crystal, space group, system, theory, "d_min(Br–Li), q = 0 [Å]", "distance of the Br atom from the lattice site, charge 0 [Å]"
ferroelectric LiTaO3, R3c, Br on the O site, DD-RSH-CAM, 2.29, 0.38